Compound	Space group	Theory	Calculated maximum gap around the Fermi energy [eV]	Calculated E_LUMO − E_HOMO [eV]
Cd7HgS8	P3m1	DFT-HSE06	1.680	1.680